Within PBEsol, the band of the Hf-N stretch of N bonded to two C and Hf (mixed with the rock of CH3 bonded to N; 2 modes per cell) at the reacting site after the step N-H* + Hf(NMe2)4 → N-Hf(NMe2)3* + HNMe2 on AlN(10-10) surface with each top-layer Al capped by one NH2 and each top-layer N by one H (0.9 nm² surface cell) (remark: not checked against measurements; the product may have lower forms) is found to have an IR band intensity per simulation cell (electric field along the surface normal) of 6.2 km/mol.

Within DD-r²SCAN, H_i–O_i in m-HfO2 (spin state with total moment 1 μB for defect charge 0 and 0 μB for defect charge -1) (remark: one charge is never the lowest (negative U); the host also self-traps holes; such values missed their lab check) is found to have a vertical transition energy for radiative hole capture, initial charge state -1 of 0.56 eV and a Franck-Condon photoionization energy for hole release from charge 0 of 3.88 eV.

the reaction Ni(Me-amd)* → Ni* + Me-amd* on Si-terminated NiSi2(111) precovered with 5.2 Cl per nm² (1.15 nm² cell, Me-amd: N,N'-dimethylacetamidinate) was studied in RPBE//rev-vdW-DF2 (remark: the clean surface was searched harder than the layer), where its ΔEa,app (covered − clean), with gas-phase reference states equals 0.72 eV.

Within r²SCAN+rVV10, initially bare Ir(111), after adsorbing 15.7 H per nm² (0.76 nm² cell) is found to have a mean atoms-in-molecules (AIM) charge by Bader partitioning for added H with Ir coordination number 1 of -0.04 e and a mean length of the H-Ir bonds formed by added H with Ir coordination number 1 of 1.584 Å.

Within rev-vdW-DF2, Cl atom transfer from adsorbed Al(C2H5)Cl2 to the Al-terminated Ni2Al3(10-11) surface, leaving Al(C2H5)Cl* (remark: this method puts whole depositions too far uphill) is found to have an energy of reaction with all species adsorbed separately of 0.16 eV.

Within DD-PBE0 on HSE06 geometries, Ir on Zr's site in monoclinic ZrO2 in P21/c (charge -2, spin 1/2, about C1 symmetry, nucleus: Zr with 7 O at 2.05 to 2.34 Å, 3.63 Å from the atom with the most spin) (remark: hardly checked against measurements for such a metal; this charge is never the stable one; the isotropic part is numerically unsure by about 3 MHz; the isotropic part lacks core polarization) is found to have an isotropic ⁹¹Zr HFCC of -11.3 MHz.

Mode I cleavage on (211) in SrF2 in Fm-3m, #225 (fluorite structure, cleaved between atomic layers 1.18 Å apart, both surfaces terminated by Sr and F) was studied in r2SCAN, where its normal traction Tn at rigid opening δ = 0.15 Å equals 6.28 GPa, its normal traction Tn at rigid opening δ = 0.3 Å equals 9.75 GPa, its normal traction Tn at rigid opening δ = 0.45 Å equals 11.4 GPa, its normal traction Tn at rigid opening δ = 0.6 Å equals 11.9 GPa, its normal traction Tn at rigid opening δ = 0.68 Å equals 12.0 GPa and its normal traction Tn at rigid opening δ = 0.8 Å equals 11.8 GPa.

A Si atom (bonded to 4 O at 1.58 to 1.70 Å; 1.0 Å from the defect's centre; 1.0 Å into the amorphous SiO2 from the interface) at an O vacancy with added 2 H (charge +2; 0.7 Å into the amorphous SiO2 from the interface) in a stack of orthorhombic Hf0.5Zr0.5O2(100) on amorphous SiO2 was studied in PBEsol ΔSCF on HSE06 geometries (remark: atoms' shifts narrowly missed their lab check; one small model of the interface; the alloy is an ordered stand-in; includes a wider rearrangement of the stack; the frozen core made Si's shifts 12% too large in test molecules), where its ΔEB(Si 2p) referenced to the average line position inside the a-SiO2 layer without the defect equals 0.44 eV, its Si 2p binding energy shift due to initial-state effects, relative to the line averaged over the interior of the amorphous SiO2 before the defect is introduced equals 0.85 eV and its Si 2p final-state shift, referenced to the mean peak position in the interior of the pristine amorphous SiO2 equals -0.41 eV.

Al(CH3)2ClI(ads) → Al(CH3)2Cl(ads) + I(ads) on Al/Cu-terminated η2-CuAl(001) in the b < c < a axis setting was studied in RPBE//rev-vdW-DF2 (remark: this method puts whole depositions too far uphill), where its energy of reaction with all species adsorbed separately equals -0.24 eV.

Within r²SCAN+rVV10, gadolinium-doped TiO2 anatase with interstitial hydrogen (1 Gd in place of Ti and 1 H_int in 16 formula units) (most stable configuration found, stress-free, Pm symmetry) (remark: not checked against measurements; 4f levels left out) is found to have an O character of the VBM of 0.97 and a Ti weight at the conduction band minimum (CBM) of 0.96.

gaseous aniline was studied in G0W0@ωB97X-D3(BJ)//ωB97X-D3(BJ), where its vertical ionization energy from occupied level 1 (counted from the HOMO, degenerate levels as one) equals 8.0 eV, its vertical ionization energy from occupied level 2 (counted from the HOMO, degenerate levels as one) equals 9.1 eV, its vertical ionization energy from occupied level 3 (counted from the HOMO, degenerate levels as one) equals 11.2 eV, its vertical ionization energy from occupied level 4 (counted from the HOMO, degenerate levels as one) equals 12.1 eV, its vertical ionization energy from occupied level 5 (counted from the HOMO, degenerate levels as one) equals 12.6 eV and its vertical ionization energy from occupied level 6 (counted from the HOMO, degenerate levels as one) equals 13.1 eV.

Within PBEsol, Sc- and W-codoped o-ZrO2 (Pca2₁), Sc at 6.25% and W at 3.12% of the cation sublattice (σ = 0, single SQS configuration, Zr29Sc2WO64) (remark: not checked against measurements) is found to have a unit-cell dimension a of 5.251 Å, a unit-cell dimension along the b axis of 5.039 Å and a unit-cell edge c of 5.064 Å.